We ran HISS on a C dangling bond (backed by three Si) with added F near the interface of SiO2 on the polar faces of 4H-SiC (model 2) (1.0 Å into the 4H-SiC from interface 2, the C face, (000-1), of 4H-SiC against SiO2) (remark: one site in one model; the site was built around H, so may be tight; a lower structure may be missing; not checked against measurements) and found that its binding energy of F relative to a free F atom (positive if bound), charge state 0 before and after binding is 3.49 eV, its energy released on capture of an isolated fluorine atom from vacuum (EF − EV = 0 in 4H-SiC) is 3.49 eV, its Eb vs. free F atom (EF = Ev + Eg/2 in 4H-SiC, > 0 if bound) is 3.49 eV and its F binding energy Eb (free-atom reference, positive if bound, EF at the 4H-SiC CBM) is 1.80 eV.

When C on O's site with added F near the interface of amorphous HfO2 on amorphous InGaZnO4 (0.9 Å into the amorphous InGaZnO4 from interface 1) is calculated with r²SCAN (remark: one site in one model; includes a wider rearrangement of the stack; its depth differs with its charge; an unsure charge correction; not checked against measurements), the F binding energy with EF at the valence band edge of a-InGaZnO4 (free-atom reference, positive = bound) is 4.54 eV and the Eb(F) at EF = midgap of a-InGaZnO4 (vs. free F atom, Eb > 0 means bound) is 5.30 eV.